First-principles data

crystal & case & functional & remark & result \\
\hline
clean Ru(0001) & reaction RuO4 → RuO3* + O* at a full inhibitor layer of acetylacetone (enol) (bound by Hacac → C5H7O2* + ½ H2; 2.5 per nm²), 10 Pa gas pressure, 1.57 nm² cell & transition-state theory on r2SCAN+rVV10 & not checked against measurements; the inhibitors move aside, over an unknown barrier; with estimated vibrations & lg(r_net / s⁻¹) per site, competing pathways excluded, T = 150 °C 4.3; lg(r_net / s⁻¹) per site, competing pathways excluded, T = 250 °C 4.3; lg(r_net / s⁻¹) per site, competing pathways excluded, T = 350 °C 4.2 \\
bare W(110) & reaction WCl5 → WCl4* + Cl* at a full inhibitor layer of acetylacetone (enol) (bound by Hacac → C5H7O2* + ½ H2; 2.7 per nm²), 1.48 nm² cell, gas at 10 Pa & transition-state theory on optB88-vdW//r2SCAN+rVV10 & not checked against measurements; from a constrained structure, not a true saddle; the adsorbed precursor is ionized, so this holds only at about one per cell; the product can fall back, so it assumes a further step that takes 1 s; the top may be a constrained point on the way into the layer; with estimated vibrations & lg(r_net / s⁻¹) per site, competing pathways excluded, T = 250 °C -13.5; lg(r_net / s⁻¹) per site, competing pathways excluded, T = 400 °C -13.6; lg(r_net / s⁻¹) per site, competing pathways excluded, T = 550 °C -13.6 \\
amorphous SiO₂ with 4.1 OH/nm² & reaction O-H* + HfCp2Me2 → O-Hf(C5H5)2Me* + CH4 (HfCp2Me2 = bis(cyclopentadienyl)dimethylhafnium), 10 Pa gas pressure, 1.45 nm² cell & transition-state theory on rev-vdW-DF2//r2SCAN+rVV10 & this method missed its lab check on sticking probabilities; a lower path may exist; one patch of a glass that a learned potential made; the slab has a lower form & lg(r_net / s⁻¹) per site, competing pathways excluded, T = 150 °C 4.1; lg(r_net / s⁻¹) per site, competing pathways excluded, T = 250 °C 4.0; lg(r_net / s⁻¹) per site, competing pathways excluded, T = 350 °C 3.7; lg(r_net / s⁻¹) per site, competing pathways excluded, T = 450 °C 3.1 \\
amorphous Si3N4 with 4.3 NH2 and 4.3 NH per nm² & reaction N-H* + Ru(tmm)(CO)3 → N-Ru(CO)3(tmm·H)* (Ru(tmm)(CO)3 = tricarbonyl(trimethylenemethane)ruthenium) at a full inhibitor layer of HCOOH (bound by HCOOH + NH2* → CHO2* + NH3; 4.3 per nm²), less one molecule per cell,, 1.16 nm² cell, gas at 10 Pa & transition-state theory on optB88-vdW//r2SCAN+rVV10 & not checked against measurements; from a constrained structure, not a true saddle; its edge-sharing tetrahedra may be unusually reactive; one patch of a glass that a learned potential made; the product can fall back, so it assumes a further step that takes 1 s; the slab has a lower form; the true top may be higher; with estimated vibrations & lg(r_net / s⁻¹) per site, competing pathways excluded, T = 150 °C -10.7; lg(r_net / s⁻¹) per site, competing pathways excluded, T = 250 °C -11.3; lg(r_net / s⁻¹) per site, competing pathways excluded, T = 350 °C -11.6 \\
amorphous HfO₂ with 6.7 OH/nm² & reaction O-H* + Hf(NMe2)4 → O-Hf(NMe2)3* + HNMe2 (Hf(NMe2)4 = tetrakis(dimethylamido)hafnium) at a full inhibitor layer of methanesulfonic acid (bound by MeSO3H + OH* → CH3SO3* + H2O; 4.2 per nm²), less one molecule per cell,, 10 Pa gas pressure, 1.19 nm² cell & transition-state theory on rev-vdW-DF2//r2SCAN+rVV10 & not checked against measurements; an unconfirmed saddle; one patch of a glass that a learned potential made; the reference layer relaxed to a lower form; the separated products may be too high; with estimated vibrations & lg(r_net / s⁻¹) per site, competing pathways excluded, T = 150 °C -6.3; lg(r_net / s⁻¹) per site, competing pathways excluded, T = 250 °C -6.5; lg(r_net / s⁻¹) per site, competing pathways excluded, T = 350 °C -6.6 \\
amorphous Al₂O₃ with 7.2 OH/nm² & reaction [CH3O3S]* + MoO2Cl2 → Cl* + [CH3O3S]MoO2Cl at a full inhibitor layer of methanesulfonic acid (bound by MeSO3H + OH* → CH3SO3* + H2O; 3.6 per nm²), less one molecule per cell,, 10 Pa gas pressure, 1.11 nm² cell & transition-state theory on HSE06-D3(BJ)//r2SCAN+rVV10 & not checked against measurements; one patch of a glass that a learned potential made; the slab has a lower form; with estimated vibrations & lg(r_net / s⁻¹) per site, competing pathways excluded, T = 250 °C -5.2; lg(r_net / s⁻¹) per site, competing pathways excluded, T = 400 °C -4.0; lg(r_net / s⁻¹) per site, competing pathways excluded, T = 550 °C -3.4 \\